Calculated properties

We ran HSE06 on H interstitial close to the Si(110)/SiO2 interface (on the a-SiO2 side, 5.2 Å from interface 2, bonds: 1 O at charge +1, 1 Si at charge -1) (remark: one site in one model; one charge is only metastable; its depth differs with its charge; this method missed its lab check) and found that its transition level above valence band of Si (+1/-1) is 1.30 eV, its transition level below conduction band of Si (+1/-1) is -0.17 eV, its transition level above valence band of amorphous SiO2 (+1/-1) is 4.89 eV and its transition level below conduction band of amorphous SiO2 (+1/-1) is 2.58 eV. We ran r2SCAN on O interstitial close to the Si(001)/Si4O5N2 interface (5.0 Å into the amorphous Si4O5N2 from interface 2, bonded to 1 N + 1 Si at charge 0, bonded to 2 Si at charge -2) (remark: one site in one model; a metastable level in HSE06; not converged with the cell's size; its depth differs with its charge; the same calculation in HSE06 missed its lab check) and found that its transition level above valence band of Si (0/-1) is 0.15 eV and its transition level above valence band of Si (-1/-2) is 0.20 eV.